Calculated properties

At the optB88-vdW//rev-vdW-DF2 level, fluorine loss from adsorbed SiF2N(CH3)2 (SiF2N(CH3)2* → SiFN(CH3)2* + F*) on the Ni/Si-terminated NiSi(010) slab with bulk axes b < a < c (remark: the same calculation in rev-vdW-DF2 missed its lab check) shows a barrier height from the adsorbed reactant to the transition state of 0.52 eV. At the LAK on r2SCAN geometries level, an O atom (bonded to 2 Ga; 2.21 Å from the defect) at an O vacancy (charge +2; the missing O was bonded to 2 Ga and 1 Zn; nearest metals Zn at 2.2 Å, Ga at 2.7 Å, Ga at 3.3 Å, Ga at 3.5 Å and Zn at 3.5 Å) in amorphous Ga-Zn oxide (Ga:Zn = 2:1) (remark: such values missed their lab check; a learned potential made the glass) shows a ¹⁷O QCC (C_Q) of 4.35 MHz. At the DD-PBE0 on HSE06 geometries level, a W–vacancy defect pair (W_In–V_Ga) in IGZO [#10] (Ga and Zn ordered in rows, charge -1, spin 1/2, on the In site with 6 O at a mean 2.19 Å, about C1 symmetry, nucleus: In with 6 O at 2.12 to 2.26 Å, 3.34 Å from the atom with the most spin) (remark: sensitive to the k-mesh) shows a quadrupolar coupling constant CQ of ¹¹⁵In of 216 MHz and an atomic spin population (Voronoi partitioning) of 0.013 electrons. At the r2SCAN+rVV10 level, H-covered cubic TaN(100) at a coverage of 20.8 H atoms/nm², starting from the clean surface (0.77 nm^2 surface supercell) (remark: a rebuilt layer, which a real surface needn't reach; r2SCAN+rVV10's magnetism here may be an artefact; the slab may be too thin; the starting surface has a lower form) shows a mean Bader charge before modification of surface Ta bonded to 4 H of the added atoms of 1.90 e, a q_Ta from Bader analysis, averaged over surface Ta with 4 bonded added H, after modification of 1.87 e, a pre-modification average Ta–N back-bond distance (bonds that remain unbroken) at surface Ta sites that bind 4 added H of 2.220 angstrom and a mean Ta–N back-bond length after modification, intact back bonds of surface Ta bonded to 4 added H of 2.347 angstrom. At the r2SCAN+rVV10 level, the band of the wag of NH2 bonded to Mo (one mode per cell) at the reacting site after the step O-MoOCl3* + NH3 → O-MoOCl2(NH2)* + HCl (earlier: MoOCl4 binds at O-H and loses Cl as HCl) on SiO2(101) (α-cristobalite, 4.9 single silanols/nm²) (supercell cross-section 1.6 nm²) (remark: the product may have lower forms) shows a fraction of the band's vibrational character from the assigned motion of 46 %. According to HISS, an In–Pt defect pair (In_Si–Pt_Si) in diamond cubic silicon [#227] (total magnetic moment 1 μB for q = 0 and 0 μB for q = -1) (remark: such values missed their lab check) has a full width at half maximum of the emission band at 0 K for electron capture at charge 0 of 0.12 eV and an emission linewidth at 0 K for hole capture by the -1 charge state of 0.10 eV. At the r²SCAN level, an O atom (neighbours Ga at 1.92 Å (which has 5 O), Zn at 2.03 Å (4 O), In at 2.19 Å (4 O), In at 2.27 Å (6 O); 2.66 Å from the defect) at an O vacancy holding two H (charge 0; as two H on metals; the missing O was bonded to 1 In, 1 Ga and 1 Zn; nearest metals Ga at 1.7 Å, Zn at 2.1 Å, In at 2.2 Å, Zn at 3.4 Å and Ga at 3.5 Å) in amorphous 2:1:2 indium-gallium-zinc oxide (remark: not checked against measurements; a learned potential made the glass; with the core hole its sign may differ) shows an O 1s XPS binding energy shift (initial-state approximation) referenced to the mean of all O sites in the defect-free film of 0.39 eV and an initial-state O 1s core-level binding energy shift relative to the same atom in the defect-free structure of -0.29 eV. At the harmonic transition-state theory on optB88-vdW//rev-vdW-DF2 level, the reaction Ti(CH3)2Cp2* → Ti(CH2)(CH3)Cp2* + H* on Si-terminated C54-TiSi2(111) precovered with 5.5 I per nm² (cell cross-section 1.82 nm^2) (remark: the same calculation in rev-vdW-DF2 missed its lab check on clean surfaces' barriers; the layer rearranges into a higher form than its reference, and a lower one may exist; may be too fast, as any rise to the separated fragments isn't counted) shows a log10 of the unblocked reaction probability per gas-surface encounter at 300 °C (no blocking by the layer) of -11.4. At the PBEsol level, the band of the bend of CH bonded to two C and Ru (mixed with the C-C stretch of CH2 bonded to two C; the 7th highest in wavenumber of 7 such; 3 modes per cell) at the reacting site after the step Ru(chd)(CO)3 → Ru(chd)(CO)2* + CO (chd = 1,3-cyclohexadiene) on hydroxylated α-Al2O3(0001), with 15.3 bridging OH per nm² (1.4 nm² cell) (remark: such values missed their lab check in r2SCAN+rVV10; the product may have lower forms) shows a mean harmonic wavenumber weighted by IR intensity of 845 cm^-1. At the r2SCAN-D4/SMD//B3LYP-D4 with no outer waters and a literature proton hydration energy level, the reaction [Mg(C2O4)(H2O)4](aq) ⇌ [Mg(C2O4)(OH)(H2O)3]⁻(aq) + H⁺(aq) (ligand, in any protonation state: oxalate) (remark: the same calculation in ωB97M-V/SMD missed its lab check; the method's mean absolute error on like measurements is 4.0 log units) shows an acid dissociation constant (pKa) at 25 °C of 15.1. According to HSE06, Ge on Zr's site next to Mg on Zr's site in monoclinic ZrO2 [P21/c] (charge -1, spin 1/2, about C1 symmetry, nucleus: Ge with 6 O at 1.85 to 2.04 Å, part of the defect, 1.85 Å from the atom with the most spin) (remark: this charge is never the stable one) has a ⁷³Ge quadrupolar coupling constant of 9.28 MHz, an asymmetry parameter of the electric-field-gradient (EFG) tensor of 0.06, an atomic spin population (Voronoi partitioning) of -0.006 electrons, an atomic s spin population ρs (PAW sphere) of -0.003 electrons and a p-orbital spin population in the atom's PAW sphere of -0.006 electrons. At the HSE06 ΔSCF on r2SCAN+rVV10 geometries level, a C atom (in C9H24HfN3; bonded to 2 H, N and C; one of 3 alike) of reacted Hf(NEtMe)4 (split into C9H24HfN3 (on Al and N) and C3H8N (on Al)) on clean AlN(10-10) slab (surface coverage 0.59 nm⁻²) (remark: not checked against measurements; other products may be lower) shows a C 1s binding energy shift relative to C bonded to 2 H, N and C in gas-phase Hf(NEtMe)4 of -0.04 eV.